tetragonal B1 P1 Si2(110) slab [I-42d], film thickness 12.3 Å by DFT-r2SCAN => mean distance to the nearest neighbour 2.039 Å, distance between the film's outermost nuclei 10.96 Å, shortest distance between two atoms 1.885 Å
V3P [I-4], (110) surface, 13.1 Å film by HSE12s (remark: doubtful: it includes the strain energy of another functional's geometry) => surface energy 2.2 J/m2